Crystal & Symmetry & Functional & Result & observed \\
\hline
LiRuO$_3$ & Pnma, No. 62 & MACE-MPA-0 (machine-learned potential) & VRH shear modulus G 69.39 GPa; VRH-averaged elastic modulus E 177.4 GPa; ν$_H$ 0.278; longitudinal sound speed in the polycrystalline material 6.549 km/s; polycrystalline shear wave velocity 3.629 km/s; elastic Debye temperature θ$_D$ 561.8 K & - \\
ZrTi$_3$Co$_4$Ge$_4$ & Cm, No. 8 & PET-OMat-S (machine-learned potential) & VRH shear modulus G 58.59 GPa; VRH-averaged elastic modulus E 154.1 GPa; maximum phonon frequency at Γ (simulation cell) 282.7 cm^-1; energy relative to the composition-weighted average of TiCoGe and ZrCoGe in their P63mc forms 8.207 meV/atom; ν$_H$ 0.315; longitudinal sound speed in the polycrystalline material 5.487 km/s & - \\
ZrTa$_2$Fe$_3$ & P4/mmm, No. 123 & SevenNet-l3i5 (machine-learned potential) & VRH shear modulus G 28.05 GPa; VRH-averaged elastic modulus E 79.96 GPa; elastic tensor component C$_{11}$ 242.9 GPa; elastic tensor component C$_{12}$ 154.6 GPa; elastic tensor component C$_{13}$ 139.9 GPa; elastic tensor component C$_{33}$ 245.0 GPa & - \\
BaSrNiMoO$_6$ & F$\bar{4}$3m, No. 216 & DFT (PBEsol) & VRH shear modulus G 76.33 GPa; VRH-averaged elastic modulus E 196.4 GPa; maximum phonon frequency at Γ (simulation cell) 774.2 cm^-1; highest spin magnetic moment among all atomic sites 1.558 μ_B; ν$_H$ 0.286; longitudinal sound speed in the polycrystalline material 6.307 km/s & - \\
Ga$_2$Al$_2$TeSe$_5$ & P1, No. 1 & PET-OMat-S (machine-learned potential) & VRH shear modulus G 19.38 GPa; VRH-averaged elastic modulus E 47.01 GPa; maximum phonon frequency at Γ (simulation cell) 380.9 cm^-1; energy relative to the composition-weighted average of GaAlTe$_3$ and GaAlSe$_3$ in their Cc forms 11.12 meV/atom; ν$_H$ 0.213; longitudinal sound speed in the polycrystalline material 3.480 km/s & - \\
NbMn$_4$P$_2$ & P4$_2$/mnm, No. 136 & PET-OMat-S (machine-learned potential) & VRH shear modulus G 115.1 GPa; VRH-averaged elastic modulus E 291.3 GPa; elastic tensor component C$_{11}$ 326.2 GPa; elastic tensor component C$_{12}$ 145.2 GPa; elastic tensor component C$_{13}$ 138.2 GPa; elastic tensor component C$_{33}$ 372.7 GPa & - \\
cubic potassium niobate & - & DFT-LDA & VRH shear modulus G 129.4 GPa; VRH-averaged elastic modulus E 322.0 GPa; elastic tensor component C$_{11}$ 468.4 GPa; elastic tensor component C$_{12}$ 79.91 GPa; elastic tensor component C$_{44}$ 98.10 GPa; ν$_H$ 0.244 & C11 = 255 GPa (cubic, high-temperature cubic phase), C12 = 80 GPa (cubic perovskite), C44 = 90 GPa (cubic perovskite) \\
V$_4$InC$_2$Sb & P$\bar{6}$m2, No. 187 & PET-OMAD-S (machine-learned potential) & VRH shear modulus G 73.68 GPa; VRH-averaged elastic modulus E 190.1 GPa; elastic tensor component C$_{11}$ 250.3 GPa; elastic tensor component C$_{12}$ 91.32 GPa; elastic tensor component C$_{13}$ 106.3 GPa; elastic tensor component C$_{33}$ 251.9 GPa & - \\